First-principles data

Task: estimate the LDA result for ordered In₀.₂₅Al₀.₇₅Sb (P3m1) (+3% biaxial strain in the (11-20) plane) (remark: without LO-TO splitting).
Answer: maximum zone-center phonon frequency (no LO-TO splitting) 310 cm-1

Q: What does HSE06 give for CsRb₃K₂As₂ (P3m1) (at 3 GPa)?
A: The calculated band-gap energy is 0.76 eV.

Q: What does WC give for WZ InP (-0.75% uniaxial strain along [1-100])?
A: The ΔE vs. the undeformed cell is 0.419 meV per atom and the σ_uniaxial (tensile > 0) is -0.660 GPa.

Task: estimate the optPBE-vdW result for GeBi4STe6 (P-3m1).
Answer: hole effective mass (harmonic mean over directions) 0.205 m0

Q: What does HSE06 give for In₅AlP₄As₂ (P3m1) (+0.8% biaxial strain in the (0001) plane)?
A: The lattice parameter along the a axis is 4.197 Å, the lattice constant c is 20.43 Å, the density is 4.661 g/cc, the mean NN distance is 2.533 Å, the minimum distance from As to its nearest neighbors is 2.536 Å and the distance from arsenic to the furthest atom in its first coordination sphere is 2.656 Å.

Q: What does r²SCAN give for Hf₂TiGeO₈ (Cmm2)?
A: The ΔHf is -3.11 eV atom⁻¹.

Q: What does SevenNet-0 (machine-learned potential) give for K2NaCuF6 (Fm-3m) (remark: without LO-TO splitting)?
A: The maximum zone-center phonon frequency (no LO-TO splitting) is 459 cm-1.

Q: What does PET-MAD-S 1.6 (machine-learned potential) give for Ga₄AlN₄Sb (Imm2)?
A: The V/N is 13.4 Å^3/atom.

Q: What does r2SCAN+SOC give for VCo₂Zn (Fm3̄m)?
A: The magnetic moment per atom is 0.27 μB per atom.

Task: estimate the r2SCAN+SOC result for MgTiIrGa (F-43m) (-1% uniaxial strain along [111]).
Answer: calculated lowest direct bandgap 1.331 eV

Q: What does r²SCAN give for HfSnO₄ (Cmmm) (+1% biaxial strain in the (001) plane, other dimensions held)?
A: The mean NN distance is 2.083 Å, the minimum distance from O to its nearest neighbors is 2.079 Å and the distance from oxygen to the furthest atom in its first coordination sphere is 2.103 Å.

Task: estimate the rVV10 result for AlSCl (P2₁/m).
Answer: calculated lowest direct bandgap 3.703 eV

Q: What does SevenNet-l3i5 (machine-learned potential) give for CaPt₃B (P4mm)?
A: The G_VRH is 23.44 GPa, the modulus of elasticity (Hill average) is 66.98 GPa, the elastic tensor component C11 is 230.9 GPa, the elastic tensor component C12 is 123.3 GPa, the elastic tensor component C13 is 121.9 GPa and the elastic tensor component C33 is 209.0 GPa.

Task: estimate the v2-sregTM result for HgO (R3m) (on the lattice of CdO).
Answer: average DOS within approximately ±0.2 eV of the Fermi level 0.096 states/eV per atom

Task: estimate the PBEsol result for IrCoAl2 (Fm-3m) (on the lattice of IrRhAl2).
Answer: magnetic moment per atom 0.02 μB per atom

Q: What does r²SCAN give for ordered Sc₀.₅Al₀.₅N (P4̄m2) (+1% biaxial strain in the (001) plane) (remark: without LO-TO splitting)?
A: The maximum zone-center phonon frequency (no LO-TO splitting) is 656 cm-1.

Task: estimate the PBEsol result for Mn₃Sn (Fm3̄m) (remark: not the ground state; without LO-TO splitting).
Answer: maximum zone-center phonon frequency (no LO-TO splitting) 258 cm-1

Task: estimate the DD-PBE0 result for YTl2InCl6 (R3).
Answer: calculated lowest direct bandgap 5.167 eV

Q: What does vdW-DF3-opt2 give for ordered MgS₀.₅Te₀.₅ (P3m1) (-3% uniaxial strain along [0001])?
A: The calculated band-gap energy is 1.59 eV.

Task: estimate the G0W0+BSE result for spinel CdAl2O4 (Fd-3m) (+3% shear strain between [110] and [001]).
Answer: index of refraction n at a wavelength of 589 nm accounting for electron-hole attraction 1.879

Task: estimate the r²SCAN result for MoSe₃ (P6₃22) (remark: doubtful: the cell's symmetry or starting geometry may have kept it from a lower structure).
Answer: average DOS within approximately ±0.2 eV of the Fermi level 0.649 states/eV per atom

Task: estimate the r²SCAN result for Na2MnSnCl6 (R3) (on the lattice of Na2MnSnBr6).
Answer: calculated band-gap energy 3.20 eV

Task: estimate the PET-OMat-S (machine-learned potential) result for Fe2Mn2Al (R-3m).
Answer: V/N 11.7 Å^3/atom

Q: What does PBEsol give for HfRuIrSi₂ (I4̄m2) (remark: without LO-TO splitting)?
A: The maximum zone-center phonon frequency (no LO-TO splitting) is 559 cm-1.